First-principles data

In experiments on GaP (F-43m), the surface energy is 1.5 J/m² (single crystal, (110) face, indentation bend fracture).
Task: estimate the LDA result for a (0001)-oriented GaP surface (R-3m) (t_film = 19.3 Å) (remark: doubtful: it includes the strain energy of another functional's geometry).
Answer: specific surface energy 1.69 J/m²